{"compound": "cubic Ga2RuCo (110)", "space_group": "#225", "method": "DFT (r2SCAN)", "surface energy [J/m²]": 1.70}
{"compound": "tetragonal Ni16Mo2Ta4Ge7 (101)", "space_group": "#139", "system": "non-spin-polarized", "method": "DFT (r2SCAN)", "surface energy [J/m²]": 1.94}